Simulation summary

At the WC level, Al6 Hf1 Ti3 Zr2 (C2/m) (remark: doubtful: it includes the strain energy of another functional's geometry) shows a HfTiAl2–ZrTiAl2 mixing energy (P4/mmm endmembers as reference) of 0.080 meV per atom.